DFT results

| formula | space group | system | theory | remark | result |
|---|---|---|---|---|---|
| gaseous SeH | - | name: selenium monohydride | B2GP-PLYP-D3(BJ)//ωB97X-D3(BJ) | not checked against measurements | ionization energy without geometry relaxation 9.73 eV; adiabatic ionization energy 9.72 eV; vertical electron affinity EA_v 2.06 eV; first VDE of the corresponding monoanion 2.06 eV |
| gas-phase reaction SnMe3(OiPr) → SnHMe3 + Me2CO | - | - | r2SCAN-D4//PBE0-D3(BJ) | not checked against measurements | enthalpy of activation at 298 K (one step) 177.4 kJ mol⁻¹ |
| polar orthorhombic (space group No. 29) Hf0.5Zr0.5O2 co-substituted with Al (12.5% of cation sites) and Si (6.25% of cation sites) plus compensating O-site vacancies (3.12% of O sites) | - | relaxed lattice parameters and positions (zero stress), one Hf13Zr13Al4Si2O62 SQS, no configurational averaging | r2SCAN+rVV10 | not checked against measurements; the polar phase is strongly distorted | unit-cell parameter a 5.230 angstrom; lattice parameter b 4.974 angstrom; unit-cell edge c 5.017 angstrom |
| bare (100) face of TiN | - | surface Ti atom (bonded to 5 N, and to F of the adsorbate; 0.1 Å below the adsorbate-free surface's top heavy atom; one of 2 alike) beside intact adsorbed hexafluorobutadiene, at a coverage of 0.86/nm² | r2SCAN ΔSCF on r2SCAN+rVV10 geometries | its lab check passed, but had no case like this; partly dissociated, with a bond stretched by over 18%; its calibration, in a metal, may not carry over; at best metastable, as a reacted form is lower | binding energy Eb of the titanium 2p3/2 level with respect to the Fermi energy after calibration to one experimental line 455.04 eV |
| O at the coincidence interface of Ir(111) with O-terminated α-quartz SiO2(0001) | - | one solute atom per 0.83 nm², matched at 13:4 surface cells, rotated by 13.9°, SiO2 strained by -0.4% and -0.4% | r2SCAN | not checked against measurements; an idealized interface, with no sites tried inside the SiO2; the partner has distorted | segregation energy at the preferred site with respect to the substitutional position in bulk Ir (negative = exothermic) -2.93 eV |
| ionizing collision of an electron with a free TiH2Cl2 molecule producing TiH2Cl + Cl⁺ + 2e | - | - | CCSD(T)//ωB97X-D3(BJ) | not checked against measurements; some of this molecule's thresholds have a large triples correction | 0 K thermochemical threshold energy 17.38 eV |
| Hf0.5Zr0.5O2 (Pca2₁) doped with Te at 6.25% of the cation sublattice | - | zero pressure, single Hf15Zr15Te2O64 SQS realization, lowest switching path found with all atoms free to move independently, 32 f.u. | HSE06 on r2SCAN+rVV10 geometries | - | theoretical VBM–CBM gap (at the transition state) 4.54 eV |
| reaction AlCl3(AsH3)(g) + e⁻ → AlCl3⁻(g) + AsH3(g) | - | - | B2GP-PLYP-D3(BJ)//ωB97X-D3(BJ) | not checked against measurements | 0 K thermochemical threshold energy -0.61 eV |
| ZB GaAs | - | P(As), charge state 0, 1×10²⁰ defects per cm³ | r2SCAN + T-matrix and Boltzmann transport | this method missed its lab check | average phonon-defect scattering rate at 0.5 THz due to the mass difference only 0.0042 ns⁻¹; average phonon-defect scattering rate at 1 THz due to the mass difference only 0.074 ns⁻¹; average phonon-defect scattering rate at 1.5 THz due to the mass difference only 0.46 ns⁻¹; average phonon-defect scattering rate at 2 THz due to the mass difference only 2.6 ns⁻¹; average phonon-defect scattering rate at 3 THz due to the mass difference only 10 ns⁻¹; average phonon-defect scattering rate at 4 THz due to the mass difference only 3.4 ns⁻¹ |
| a-Si3N4 slab terminated by NH2 (4.3 nm⁻²) and NH (4.3 nm⁻²) | - | reaction N-H* + HfCp(NMe2)3 → N-Hf(C5H5)(NMe2)2* + HNMe2 (HfCp(NMe2)3 = (cyclopentadienyl)tris(dimethylamido)hafnium) at a full inhibitor layer of acetylacetone (enol) (bound by Hacac + NH2* → C5H7O2* + NH3; 3.4 per nm²), in-plane cell area 1.16 nm² | HSE06-D3(BJ)//r2SCAN+rVV10 | not checked against measurements; from a constrained structure, not a true saddle; its edge-sharing tetrahedra may be unusually reactive; one patch of a glass that a learned potential made; the slab has a lower form | energy of the transition state with respect to the separated reactants 7.55 eV; activation barrier from the adsorbed state 8.17 eV; ΔE‡ shift of the TS level by the inhibitor (inhibited − uninhibited, best site on each) 8.15 eV |
| tetragonal Si2 W1 | I4/mmm | P randomly substituted for Si, defect-to-lattice-site ratio 12.2:100, corresponding to 18% of the silicon positions | r2SCAN on PBEsol geometries | - | DOS at EF 0.21 states/(eV atom) |
| monoclinic HfO2 | P21/c | V(Hf), charge -1, spin 1/2, about C1 symmetry, nucleus: O with 2 Hf at 1.91 to 1.96 Å, 2.55 Å from the atom with the most spin | PBEsol on HSE06 geometries | the state is in doubt | ¹⁷O Fermi contact term -6.21 MHz; axial component of the ¹⁷O hyperfine tensor, (A∥ − A_iso)/2 -6.72 MHz; CQ(¹⁷O) 1.06 MHz; net unpaired spin inside the atomic Voronoi polyhedron 0.042 electrons |
| Si(OEt)4 adsorbed on bare NiSi(010), in the setting Pnma, whose b is the shortest axis | - | not dissociated, surface concentration 0.44E14 cm-2 | r2SCAN+rVV10 | the thin slab distorts; the surface is metastable, as it has a lower form | total Bader charge summed over the adsorbate atoms, net of nuclear charge -0.10 e; ΔΦ -1.32 eV |
| gas-phase proton-transfer reaction Ir(CH2CHCH2)(CO)3 + HCl → IrCl(CO)3 + CH3CHCH2 | - | - | PW6B95-D3(BJ)//ωB97X-D3(BJ) | the same calculation in ωB97M-V missed its lab check on activation energies; part of the path wasn't followed, so the barrier may be higher | activation enthalpy at 298 K relative to the separated reactants on the singlet surface 41.1 kJ mol⁻¹ |
| thermal ALD of Mo on Mo(321) using MoOCl4 and HCOOH | - | doses: 10 Pa for 2 s then 100 Pa for 10 s, with 5 s purges | a mean-field microkinetic model on rev-vdW-DF2 (worse than guessing on published processes) | this model missed its lab check; every site acts as a step edge in the model; saturation is unsure, as dense layers rebuild the surface; no growth of Mo, with solid MoO2 favoured; that may be false, as this functional puts deposition too far uphill | net per-cycle Mo growth at 200 °C 0.00 atoms/nm²; net per-cycle Mo growth at 300 °C 0.00 atoms/nm²; net per-cycle Mo growth at 400 °C 0.00 atoms/nm² |
| a-InGaZnO (In:Ga:Zn = 1:4:1) with one O atom replaced by Cl | - | at an O position whose bonds measured 1.83 and 1.87 Å to Ga and 2.25 Å to In before the defect was introduced | DD-PBE0 | a learned potential made the glass; not checked against measurements; one site in one model | energy of the oxygen vacancy filling reaction with half a molecule of Cl2 (defect charge 0 unfilled and +1 filled, Fermi level at the conduction band minimum, negative if favoured) -1.56 eV; energy of the oxygen vacancy filling reaction with half a molecule of Cl2 (defect charge +2 unfilled and +1 filled, Fermi level at the conduction band minimum, negative if favoured) -3.36 eV |
| monoclinic Hf1 O4 Zr1 | Pc | Cu(Hf), total magnetic moment 3 μB for q = 0 and 2 μB for q = -1 | r2SCAN | the same atoms are lower as another defect; the spin is unsure; this method missed its lab check | (0/−) charge transition level above the VBM 0.35 eV; (0/−) charge transition level below the CBM 4.11 eV |
| rhombohedral Pt2 Te3 | R-3m | r2SCAN-optimized geometry | LAK | without dispersion, so weakly bound layers or chains may lie too far apart | average Fermi velocity 6.24 ×10⁵ m/s |
| wurtzite AlN doped with 20.8% Sc on the cation sites | - | zero pressure, single Al38Sc10N48 SQS realization, lowest switching path found with all atoms free to move independently, 48 f.u. | PBEsol | not checked against measurements | energy barrier to polarisation reversal, ΔEb 76.1 meV per formula unit |
| amorphous In-Ga-O with In:Ga = 3:1 | - | O atom (neighbours In at 2.08 Å (which has 5 O), In at 2.08 Å (5 O), In at 2.13 Å (6 O)), no defects, quench #2 | HSE06 ΔSCF on r2SCAN geometries | not checked against measurements; a learned potential made the glass | O 1s BE shift vs. mean O BE of the defect-free film 0.03 eV |
| Ru substituting for Ni at the Σ9 (221)[1-10] symmetric tilt grain boundary in CsCl-type NiAl | - | solute concentration at the boundary of 1 atom/0.74 nm² | PBEsol | not checked against measurements; the cut leaves faces that lie above the crystal's plain ones | free-surface minus interface segregation energy per solute atom (Rice-Wang, negative = embrittling), with the solute at its as-cleaved surface site 0.52 eV |
| dissociation of adsorbed SiCl2F2 into SiCl2F* and F* on Si-terminated TaSi2(10-12) | - | - | harmonic transition-state theory on rev-vdW-DF2 | this method missed its lab check on barriers; the saddle is mainly another motion than the bond's breaking | log10 kf(200 °C) in s⁻¹ 4.7; log10 kf(300 °C) in s⁻¹ 5.9; log10 kf(400 °C) in s⁻¹ 6.8; 300 °C reverse rate constant per site at unit coverages, log10(k/s⁻¹) 2.5; log₁₀ of the surface reaction probability per collision from the gas phase at 300 °C -7.6 |
| gas-phase ligand-exchange intermediate (reactants MoO2I2 + BH3, products MoH(O)2I + BH2I) | - | total spin 0, having both the existing and the new bonds | r2SCAN-D4//ωB97X-D3(BJ) | not checked against measurements | H − H(separated reactants) at 298 K -57.6 kJ mol⁻¹ |
| CaHfO3 with the perovskite structure | - | epitaxial (001) film, -1% in-plane biaxial strain, P21/m symmetry, axes apc ≤ bpc | LDA | the same calculation in r2SCAN+rVV10 missed its lab check; r2SCAN+rVV10 missed a lab check of how strain shifts anatase's soft mode | frequency of the a-polarised soft phonon 192 cm⁻¹; soft TO mode frequency for E ∥ b 90 cm⁻¹; soft-mode frequency (E ∥ c) 113 cm⁻¹; fraction of the a-axis ionic permittivity due to the soft mode 0.24; fraction of the b-axis ionic permittivity due to the soft mode 0.18; soft-mode dielectric strength normalised to the sum over all polar phonons (E ∥ c) 0.10 |
| AlN (wurtzite), Ca content 16.7% and Hf content 16.7% of cation sites | - | relaxed lattice parameters and positions (zero stress), one Al32Ca8Hf8N48 SQS, no configurational averaging | r2SCAN+rVV10 | not checked against measurements | unit-cell parameter a 3.298 angstrom; unit-cell edge c 5.140 angstrom |
| gas-phase reaction GaCl2(OSiMe3) → GaCl2 + OSiMe3 | - | - | a collision-limit estimate on PBE0-D3(BJ) | not checked against measurements | log10 of an upper bound on the high-pressure rate constant in s⁻¹ at 200 °C -25.9; log10 of an upper bound on the high-pressure rate constant in s⁻¹ at 300 °C -17.9; log10 of an upper bound on the high-pressure rate constant in s⁻¹ at 400 °C -12.3 |
| interstitial H in amorphous Ga-Zn oxide (Ga:Zn = 1:2) | - | - | HSE06 (relaxed in HSE06) | a learned potential made the glass; not checked against measurements | site-to-site standard deviation of the minimum single-hop proton migration barrier to another O, q = +1 0.21 eV |
| HfO2/GaAs(110) stack | - | model's 36 As atoms bonded to four Ga in the GaAs in a stack | PBEsol on HSE06 geometries | atoms' shifts narrowly missed their lab check; one small model of the interface | average initial-state As 3d core-level shift relative to the mean binding energy inside the GaAs 0.01 eV; lowest initial-state As 3d BE shift with respect to the average line position in the GaAs interior -0.15 eV; maximum As 3d BE shift in the initial-state approximation, referenced to the mean BE inside the GaAs 0.13 eV |
| the gas-phase dissociative ionization e⁻ + HfBr(NMe2)3 → Hf(NMe2)3⁺ + Br + 2 e⁻ | - | - | r2SCAN-D4//ωB97X-D3(BJ) | not checked against measurements | 0 K thermochemical threshold energy 10.27 eV |
| AlN (wurtzite), Zn content 4.17% and Ta content 2.08% of cation sites | - | zero pressure, single Al45Zn2TaN48 SQS realization, lowest switching path found with all atoms free to move independently, 48 f.u. | HSE06 on r2SCAN+rVV10 geometries | not checked against measurements | energy barrier to polarisation reversal, ΔEb 87.1 meV per formula unit |
| Ir self-diffusion along the coincidence interface of Ir(111) with N-terminated WC-type TaN(0001) | - | commensurate 16:13 interface supercell, rotated 13.9°, TaN strained 2.7%/2.7% | RPBE | the same calculation in r2SCAN missed its lab check; an idealized interface | Ir vacancy formation energy 0.41 eV; E_f(Ir_i) 0.36 eV |
| wurtzite GaN | P63mc | Li(Ga), most stable geometry for each charge state | HSE06 | not checked against measurements | Ω_rel at q = 0 3.6 Å³; slope of the defect formation energy versus biaxial strain in the (001) plane (tensile positive) for charge state 0 -88 meV/%; lowest slope of formation energy vs. tensile strain among defect orientations, uniaxial stress along [100], charge 0 -53 meV/%; highest slope of formation energy vs. tensile strain among defect orientations, uniaxial stress along [100], charge 0 -18 meV/% |